We ran PET-MAD-S 1.6 (machine-learned potential) on the scandium indium telluride ScInTe₂ (space group P-3m1) and found that its formation energy is -0.99 eV atom⁻¹.

We ran rSCAN on tetragonal double perovskite Cs₂AgAuCl₆ (+1.6% strain applied along the [001] axis) and found that its harmonic average of the effective mass of holes over crystal directions is 0.375 m0.

We ran RPA@r²SCAN on the gold sulfide AuS (space group C2/m) and found that its formation energy is -0.08 eV atom⁻¹.

We ran DFT-LDA on Br1 Sb1 Se1 (space group P3m1) and found that its volume is 27.8 Å³/atom.